a single Ta adatom on Au(111) | r2SCAN+rVV10 (remark: this method missed its lab check on metal adatoms; one such structure, met by chance) | adsorption energy vs. the gas-phase atom in the incorporated or restructured geometry -6.595 eV
single Ni adatom at a triangular-microfacet step edge (B step) on the (0001) face of Mg | r2SCAN+rVV10 (remark: this method missed its lab check on metal adatoms; one such structure, met by chance) | adsorption energy vs. the gas-phase atom in the incorporated or restructured geometry -4.388 eV
single Pt adatom at a triangular-microfacet step edge (B step) on the (111) face of Pd | GGA-PBEsol (remark: the same calculation in r2SCAN+rVV10 missed its lab check on metal adatoms; the program warned about an electronic state; one such structure, met by chance) | adsorption energy vs. the gas-phase atom in the incorporated or restructured geometry -6.013 eV